Calculated properties

B3LYP-D4/C-PCM gives the third transition state in the aqueous oxidation of the Ge-Ge bond of Ge(OH)3-GeH3 (a cluster model of germanium) by peracetic acid with HF (3 further explicit waters, etchant at 1 mol/L, its parts already together, multistep oxidation; at this point: Ge-O forms) an internuclear distance of the scissile Ge–Ge bond to the leaving group of 2.445 Å, an imaginary frequency magnitude of 52 cm⁻¹, a Ge···O distance for the bond being formed of 2.651 Å and a ∠(incoming group···central atom–leaving group) of 80 deg.
a collision-limit estimate on PBE0-D3(BJ) predicts that the gas-phase reaction TiBr(OMe)3 → TiBr(OMe)2 + OMe (remark: not checked against measurements) has an upper bound on log10(k∞/s⁻¹) at 200 °C of -21.6, an upper bound on log10(k∞/s⁻¹) at 300 °C of -14.4 and an upper bound on log10(k∞/s⁻¹) at 400 °C of -9.3.
transition-state theory with Eckart tunneling on ωB97M-V//ωB97X-D3(BJ) gives the gas-phase protolysis Ru(CH2CHCH2)2(cod) + HCOOH → Ru(CH2CHCH2)(HCOO)(cod) + CH3CHCH2 (cod: 1,5-cyclooctadiene) (remark: this method missed its lab check on rates; part of the path wasn't followed, so the barrier may be higher; a far lower saddle may exist) a common logarithm of the limiting high-pressure reaction probability per collision at 100 °C of -10.7, a common logarithm of the limiting high-pressure reaction probability per collision at 200 °C of -9.7, a common logarithm of the limiting high-pressure reaction probability per collision at 300 °C of -8.9 and a common logarithm of the limiting high-pressure reaction probability per collision at 400 °C of -8.4.
rev-vdW-DF2 predicts that the surface reaction cyclo[CH(SiI)CHCHCHCH]* → (Cp)* + SiI* on ZrSi2(021) (Si-terminated, lattice axes ordered c < a < b) (remark: not checked against measurements) has a ΔE of reaction with adsorbates at infinite separation of -0.56 eV.